{"compound": "InCo5Mg2B2", "space_group": "P4/mbm, #127", "method": "r2SCAN", "largest spin moment within a sphere [μB]": 0.66, "mean spin splitting in the top 1 eV of filled states [eV]": 0.018, "mean spin splitting in the bottom 1 eV of empty states [eV]": 0.042, "largest spin polarisation of a current [%]": 36, "best other order less best altermagnet [meV per magnetic atom]": 0.0}
{"compound": "GaAu2Mg7", "space_group": "P3m1, #156", "method": "r2SCAN", "interband ε2 (3 eV)": 9.8, "interband ε2 (5 eV)": 2.6}
{"compound": "FeBaP2O7", "space_group": "P21/c, #14", "method": "r2SCAN+U", "bulk over shear modulus": 1.84, "longitudinal sound speed [km/s]": 5.28, "transverse sound speed [km/s]": 2.96, "mean sound speed [km/s]": 3.30, "Debye temperature [K]": 410, "minimum lattice thermal conductivity [W/(m K)]": 1.1}
{"compound": "Yb2Te4O11", "space_group": "C2/c, #15", "method": "r2SCAN", "electrons per atom (filled shells, Yb 5d)": 1.2, "band centre from the valence band top (filled shells, Yb 5d) [eV]": -3.55, "electrons per atom (filled shells, Yb 4f)": 13, "band centre from the valence band top (filled shells, Yb 4f) [eV]": -1.61, "electrons per atom (filled shells, Te 5s)": 1.3, "band centre from the valence band top (filled shells, Te 5s) [eV]": -8.26}